1. Ba2InSbSe5 [Cmc2_1, no. 36], +0.75% uniaxial strain along [001]: PBE0@PBE calculated lowest direct band-gap energy E_dir 2.641 eV